Calculated properties

| Formula | Space group | Functional | Result |
|---|---|---|---|
| rhombohedral Ga₄ZnAs₄S | R3m, no. 160 | MACE-MPA-0 (machine-learned potential) | elastic constant C44 28.65 GPa; Hill-averaged Poisson ratio 0.285; polycrystalline longitudinal sound velocity 4.750 km/s; shear sound speed (polycrystalline) 2.606 km/s; elastic Debye temperature θ_D 303.9 K |
| Sc3AuAl2 | P4/mmm | PET-OMat-S (machine-learned potential) | elastic constant C44 70.31 GPa; Hill-averaged Poisson ratio 0.326; polycrystalline longitudinal sound velocity 4.760 km/s; shear sound speed (polycrystalline) 2.419 km/s; elastic Debye temperature θ_D 299.7 K |
| rhombohedral CrAgTe₂ | R3̄m, no. 166 | MACE-MPA-0 (machine-learned potential) | elastic constant C44 6.14 GPa; Hill-averaged Poisson ratio 0.357 |
| tetragonal InSc₂N₃ | I4/mmm, no. 139 | HSE06 hybrid DFT | elastic constant C44 157.8 GPa; Hill-averaged Poisson ratio 0.223; polycrystalline longitudinal sound velocity 8.234 km/s; shear sound speed (polycrystalline) 4.915 km/s; elastic Debye temperature θ_D 712.8 K |